DFT results

the gas-phase reaction Hf(NMe2)3(NEtMe) → HfH(NMe2)3 + MeN=CHMe was studied in r²SCAN-D4//PBE0-D3(BJ) (remark: not checked against measurements), where its reaction enthalpy at 298 K equals 172.5 kJ/mol. A C atom (in C2F3O2; bonded to 2 O and C) of the adsorbed product of the step OH* + CF3COOH → O2CCF3* + H2O on OH-terminated amorphous SiO₂ (4.1 OH nm⁻²) (coverage 0.69 per nm²) was studied in r²SCAN+rVV10 (remark: one small patch, and a learned potential made the glass; the surface is metastable, as it has a lower form; the product may have lower forms), where its shortest bond length C-O equals 1.20 Å, its longest bond length C-O equals 1.32 Å, its bond length C-C equals 1.55 Å and its height above the adsorbate-free surface's top heavy atom equals -0.1 Å.